{"compound": "tetragonal W3MoO12", "space_group": "No. 75", "system": "F_O (site 4 of 6), 4.17% F substitution", "method": "DFT-PBEsol", "lattice constant a [Å]": 5.326, "lattice constant c [Å]": 7.771, "mean distance from the doped site to its nearest neighbour [Å]": 2.025, "change in volume per atom [%]": 2.276}
{"compound": "trigonal SiGe", "space_group": "No. 164", "system": "Pb_Ge (site 2 of 3), 16.7% Pb substitution", "method": "DFT-PBE", "lattice constant a [Å]": 4.009, "lattice constant c [Å]": 20.00, "mean distance from the doped site to its 4 nearest neighbours [Å]": 2.619, "change in volume per atom [%]": 5.944}
{"compound": "monoclinic Cs2AuCuO2", "space_group": "No. 12", "system": "Zn_Cu, 1 out of 6", "method": "DFT-PBEsol", "lattice constant a [Å]": 10.71, "lattice constant b [Å]": 5.832, "lattice constant c [Å]": 5.327, "mean distance from the doped site to its 2 nearest neighbours [Å]": 1.820, "change in volume per atom [%]": 0.847}
{"compound": "zinc-blende BeS", "method": "DFT-PBE", "lattice constant a [Å]": 4.876, "density [g/cm³]": 2.353, "mean distance to the nearest neighbour [Å]": 2.111, "mean distance from S to its 4 nearest neighbours [Å]": 2.111, "measured": "a = 4.86 Å (sphalerite, powder), density 2.36 g/cm³ (ZnS type)"}
{"compound": "cubic LaB6", "space_group": "No. 221", "method": "DFT-PBEsol", "lattice constant a [Å]": 4.131, "measured": "a = 4.153 Å (cubic, CsCl type)"}
{"compound": "rhombohedral Si2GeSn", "space_group": "No. 160", "method": "DFT-PBEsol", "lattice constant a [Å]": 4.085, "lattice constant c [Å]": 20.00, "density [g/cm³]": 4.265, "mean distance to the nearest neighbour [Å]": 2.424, "shortest distance between two atoms other than H [Å]": 2.342}
{"compound": "orthorhombic CsCuO", "space_group": "No. 63", "system": "F_O, 12.5% F substitution", "method": "DFT-PBEsol", "lattice constant a [Å]": 5.905, "lattice constant b [Å]": 10.39, "lattice constant c [Å]": 4.941, "mean distance from the doped site to its 2 nearest neighbours [Å]": 2.308, "change in volume per atom [%]": 0.220}
{"compound": "trigonal ScInAl2O6", "space_group": "No. 164", "system": "Ge_Al, 1 out of 6", "method": "DFT-PBEsol", "lattice constant a [Å]": 3.270, "lattice constant c [Å]": 11.73, "mean distance from the doped site to its 5 nearest neighbours [Å]": 1.944, "change in volume per atom [%]": 2.144}